Simulation summary

Formula; Space group; Method; Calculated energy band gap [eV]; experimental value
K3Cu3As2; R-3m; r2SCAN+rVV10; 1.36; -
BaCrO₄ (barium chromate); I4̄2m; HSE06 hybrid DFT; 3.94; BaCrO4 (Pnma): band gap 2.6 eV